## InSc3Ca2O8 in Cm
SevenNet-0 (machine-learned potential) results
excess enthalpy over a mechanical mixture of Cmcm CaSc2O4 and Cmcm CaIn2O4: 5.800 meV atom⁻¹